r²SCAN molecular dynamics run on monoclinic HfO2 (-111) surface, originally unterminated, in which S replaces O at 0.8 per square nanometre, recoil ejection of S from the surface, kick along the outward normal to the S atom, which has 3 S-Hf bonds to the surface and is outermost, 1.31 nm² cell at 0 K, one trajectory after a recoil of 8.819 eV finished: gain in potential energy (at 7.54 fs) = 1.03 eV, gain in potential energy (at 15.91 fs) = 3.08 eV, gain in potential energy (at 24.18 fs) = 4.77 eV, gain in potential energy (at 36.7 fs) = 6.38 eV, gain in potential energy (at 52.91 fs) = 7.18 eV, gain in potential energy (at 70.91 fs) = 7.47 eV
r²SCAN molecular dynamics run on initially adsorbate-free Al(100) slab with F added at an areal density of 12.6 nm⁻², recoil ejection of Al from the surface, kick along the outward normal to the Al atom, which has 6 Al-F and 2 Al-Al bonds to the surface and lies 1.16 Å below the highest atom, 1.27 nm² cell at 0 K, one trajectory after a recoil of 13.11 eV finished: gain in potential energy (at 62.16 fs) = 7.47 eV, gain in potential energy (at 73.31 fs) = 8.87 eV, gain in potential energy (at 89.49 fs) = 8.62 eV, gain in potential energy (at 108.47 fs) = 8.62 eV, gain in potential energy (at 131.36 fs) = 9.81 eV
r²SCAN molecular dynamics run on Cl-terminated Si(100)-(2×1) (one Cl per dimer atom), one impact of a neutral 25 eV Ne atom, incident along the normal, aimed at a point 0.1 Å from the highest Si atom, on a line that passes 0.75 Å from Cl 1.9 Å above the top and 0.10 Å from Si at the top, slab at 0 K, depths below the host's highest atom, negative above it (remark: one trajectory, not a mean) finished: gain in potential energy (at 0.8 fs) = 0.01 eV, gain in potential energy (at 5 fs) = 0.13 eV, gain in potential energy (at 9.3 fs) = 1.62 eV, gain in potential energy (at 13.9 fs) = 9.41 eV, gain in potential energy (at 16.3 fs) = 12.24 eV, gain in potential energy (at 20.5 fs) = 6.53 eV
r²SCAN molecular dynamics run on reconstructed bare β-Si3N4(0001), one impact of a neutral 50 eV Ar atom, incident along the normal, on a line that passes 0.67 Å from N 0.5 Å below the top and 1.64 Å from Si 0.9 Å below the top, slab at 0 K, depths below the host's highest atom, negative above it (remark: one trajectory, not a mean) finished: gain in potential energy (at 0.8 fs) = 0.00 eV, gain in potential energy (at 5 fs) = 0.23 eV, gain in potential energy (at 9.2 fs) = 2.13 eV, gain in potential energy (at 13.6 fs) = 9.83 eV, gain in potential energy (at 18.7 fs) = 16.66 eV, gain in potential energy (at 24.7 fs) = 18.50 eV
r²SCAN molecular dynamics run on amorphous SiO2 (1.4 free OH nm⁻²), one impact of a neutral 5 eV F atom, incident along the normal, on a line that passes 0.34 Å from O 0.6 Å below the top and 1.46 Å from Si 1.2 Å below the top, slab at 0 K, depths below the host's highest atom, negative above it (remark: the total energy wasn't well conserved; one trajectory, not a mean; a learned potential made the glass) finished: gain in potential energy (at 1.3 fs) = -0.08 eV, gain in potential energy (at 10 fs) = -0.27 eV, gain in potential energy (at 18.7 fs) = 0.56 eV, gain in potential energy (at 24.5 fs) = 2.12 eV, gain in potential energy (at 41.7 fs) = 2.10 eV, gain in potential energy (at 59.7 fs) = 1.78 eV